Calculated properties

Ca2SnSe2S2 (space group Pbam) by DFT (LDA) → enthalpy of formation -1.46 eV per atom
C4VW3 (space group Amm2) by r2SCAN+SOC → enthalpy of formation -0.20 eV per atom
FeGeK2Te4 (space group I-42m) by DFT (LDA) → enthalpy of formation -0.39 eV per atom
MgZn3Ge4O12 (space group C2) by rMS-RPBEl (remark: doubtful: it includes the strain energy of another functional's geometry) → enthalpy of formation -1.56 eV per atom
CaClCs2I3 (space group Immm) by DFT-r2SCAN → enthalpy of formation -2.12 eV per atom
cubic antiperovskite ILi3O by WC → enthalpy of formation -1.58 eV per atom
C2PSbZr4 (space group P-6m2) by r2SCAN-L → enthalpy of formation -1.05 eV per atom
ordered LaP0.75Sb0.25 (space group Cmmm) by DFT-r2SCAN → enthalpy of formation -1.71 eV per atom